compound; symmetry; system; theory; computed minimum direct band gap [eV]
ordered CdS0.5Se0.5; R-3m, no. 166; (11-20) facet, 4.0 Å thick layer; DFT (r2SCAN); 1.384